Calculated properties

- scheelite-type yttrium orthovanadate (space group I41/a, tetragonal), nitrogen substituting for oxygen (N_O), in the growth that favours it most: r2SCAN with HSE06 band edges (remark: further charges may be stable) formation energy in the +3 charge state with the Fermi level at the valence band maximum -1.57 eV, formation energy in the +2 charge state with the Fermi level at the valence band maximum -0.43 eV, formation energy in the +1 charge state with the Fermi level at the valence band maximum 1.14 eV, formation energy in the 0 charge state with the Fermi level at the valence band maximum 2.89 eV, formation energy in the -1 charge state with the Fermi level at the valence band maximum 5.02 eV